At the PET-OMat-S (machine-learned potential) level, the (11-20) Pt₂NiSi₄ surface in R-3m (t_film = 9.4 Å) shows a surface energy of 1.12 J/m2.
At the r2SCAN level, the neutral Rh_In defect in LaRhIn in P31m (vs. pure elements, 27 atoms/cell) shows a formation energy of 1.04 eV.